Simulation summary

r2SCAN meta-GGA predicts that Ir2In2B (space group Immm) has a real permittivity ε′ at 633 nm of -1.2 and an Im(ε) at 633 nm of 7.9.

r2SCAN+U gives La$_{3}$Al$_{2}$CrO$_{9}$ (space group P$\bar{3}$m1, #164) a net magnetic moment μ of 0.00 μB/atom.

r2SCAN meta-GGA predicts that FeNi$_{2}$Ir$_{3}$ (space group C2/m, #12) has a net magnetic moment μ of 0.00 μB/atom.

r2SCAN meta-GGA gives La2Rh2Pd4B (space group P4/mmm) a real permittivity ε′ at 633 nm of 17 and an Im(ε) at 633 nm of 28.

r2SCAN meta-GGA predicts that MnNiRuZn (space group P4mm) has a bulk modulus of 176 GPa.

r2SCAN shifted to the HSE06 gap gives NaPmS$_{2}$ (space group R$\bar{3}$m, #166) (remark: 4f levels left out) a direct absorption onset at α = 1 μm⁻¹ of 3.79 eV, a calculated absorption onset relative to the band gap of 0.69 eV, a direct absorption onset at α = 10 μm⁻¹ of 3.82 eV, an optical absorption coefficient for vertical transitions at a wavelength of 589 nm of 0.00 per μm and an ideal PCE at 0.5 μm absorber thickness (direct transitions only) of 0.2 %.

r2SCAN meta-GGA gives La7Sc (space group Fm-3m) an average volume per atom of 35.2 Å^3/atom.

r2SCAN meta-GGA gives Ag$_{5}$In$_{2}$Ga$_{2}$ (space group C2/m, #12) a per-atom electron population of the occupied Ag(4d) states of 9.8, a centre of gravity of the occupied Ag 4d states with respect to the Fermi energy of -5.17 eV, a per-atom electron population of the occupied In(5s) states of 1.3, a centre of gravity of the occupied In 5s states with respect to the Fermi energy of -5.31 eV, a per-atom electron population of the occupied In(5p) states of 2.2 and a centre of gravity of the occupied In 5p states with respect to the Fermi energy of -3.34 eV.

r2SCAN meta-GGA predicts that AcAmN$_{2}$ (space group R$\bar{3}$m, #166) has an ε$_{2}$^inter(3 eV) of 4.9 and an ε$_{2}$^inter(5 eV) of 4.3.

r2SCAN meta-GGA gives lanthanum monogermanide (space group Cmcm, #63) a C11 of 108 GPa, a C12 of 55.4 GPa, a C13 of 46.7 GPa, a C22 of 73.6 GPa, a C23 of 44.5 GPa and a C33 of 121 GPa.

HSE06 hybrid DFT predicts that Cs$_{2}$LaCuCl$_{6}$ (space group Fm$\bar{3}$m, #225) has a calculated smallest direct gap of 4.34 eV and a bandgap calculated with spin–orbit coupling (SOC) of 4.08 eV.

r2SCAN meta-GGA predicts that TaNb$_{2}$C$_{2}$ (space group R$\bar{3}$m, #166) has a bandgap calculated with spin–orbit coupling (SOC) of 0.00 eV.